Formula; Space group; Case; Method; Remark; Result
Pd8Au2Te (100) surface; C2/m, #12; 6.9-Å-thick slab; GGA-PBEsol; -; average DOS within approximately ±0.2 eV of the Fermi level 0.916 states/eV per atom
ordered HfTaS1.5Se2.5; Pm, #6; 2D form, 2-layer; LDA; -; calculated band gap 0.0 eV
Ba2Bi2S5 (110) surface; C2/m, #12; 9.7-Å-thick slab; HSE06; -; calculated band gap 2.0 eV
RbIO3 (100) surface; Pmn21, #31; 12.6-Å-thick slab; r²SCAN; -; specific surface energy 0.2 J m⁻²
CaZnGa3 (100) surface; I-4m2, #119; 4.2-Å-thick slab; r2SCAN+D4; doubtful; average DOS within approximately ±0.2 eV of the Fermi level 0.371 states/eV per atom
VCoSi; P-62m, #189; -; HSE06; -; "average DOS within approximately ±0.4 eV of the Fermi level 0.226 states/eV per atom; degree of spin polarisation around E_F 27.17 %; maximum spin magnetic moment on a single atom 1.400 μ_B"
Sc2Pd; Fd-3m, #227; Ag_Pd, site fraction 1/8; PET-OMat-S (machine-learned potential); -; substitution energy 1.3 eV
PbO; Pnma; sheet, 1 layer; r2SCAN+rVV10; -; CBM depth below vacuum 2.2 eV
Cd5SSe3Te; Cm; neutral S-on-Se antisite (site 2 of 3), 30-atom cell, from the pure elements; GGA-PBEsol; -; E_form -0.1 eV
Y3Au2Ge4 (001) surface; C2/m, #12; 16.0-Å-thick slab; r²SCAN; -; average DOS within approximately ±0.2 eV of the Fermi level 0.350 states/eV per atom
PdCuZnAl (110) surface; F-43m, #216; 10.6-Å-thick slab; rev-vdW-DF2; doubtful: the k-mesh, or the interpolation on it, may be too coarse; average DOS within approximately ±0.2 eV of the Fermi level 0.322 states/eV per atom
Au8AgIn2; Immm, #71; -; PET-MAD-S 1.6 (machine-learned potential); -; formation energy from the elements -0.1 eV per atom
FeCo4Ni7 (001) surface; P-1, #2; 12.0-Å-thick slab; HSE03; -; vacuum work function 4.4 eV
Rb2LiSb; Cmcm, #63; -; HSE06; -; calculated band gap 1.3 eV
RbNa2SbO4; I-42m; (100) surface, 8.9 Å film; HSE12s; -; ionisation energy 7.6 eV
VBiO3; Pnma, #62; -; r2SCAN+rVV10; -; maximum spin magnetic moment on a single atom 1.641 μ_B